Simulation summary

* amorphous InGaZnO₄ with a low mass density of 5.24 g cm⁻³, O atom (bonded to 2 In and 1 Ga; 3.49 Å from the defect) at an O vacancy (charge 0; the missing O was bonded to 2 In and 1 Ga; nearest metals In at 1.7 Å, In at 1.8 Å, Ga at 2.2 Å, Ga at 2.9 Å and In at 3.4 Å): r²SCAN (remark: such values missed their lab check; a learned potential made the glass) electric quadrupole coupling constant C_Q of the O-17 nucleus 5.02 MHz, quadrupolar asymmetry 0.27